Calculated properties

## TiNbC [P3m1], P3m1 order with 25% unlike pairs
vdW-DF-cx results
calculated band gap: 0.0 eV

## wurtzite AlN [P63mc], +2.25% shear strain between [11-20] and [1-100]
GLLB-SC results
hole mass (harmonic mean over directions): 0.761 m_e

## Fe7Ir [P4/mmm]
PBEsol+DMFT results
largest lasting moment of a d shell in the paramagnet: 2.035 μB
largest instantaneous moment of a d shell: 2.468 μB

## ScHOSe [P2_1/m]
DFT (PBEsol) results
lowest optical phonon at the zone centre (negative if imaginary): 96.18 cm⁻¹
mean electronic relative permittivity: 7.265
long-wavelength refractive index (mean over directions): 2.695